Calculated properties

AlV2O5 (Cmcm, No. 63) by DFT-r2SCAN -> largest spin moment on one atom 1.490 μB
Fe2AsCl, sheet by DFT-HSE06 -> largest spin moment on one atom 3.028 μB
TiHfMn2O6 (R3, No. 146), +1% (0001) biaxial strain, out-of-plane dimension fixed by DFT-PBEsol -> largest spin moment on one atom 4.554 μB
OsMn2Sc3Si3 (Amm2, No. 38) by DFT-PBE -> largest spin moment on one atom 2.450 μB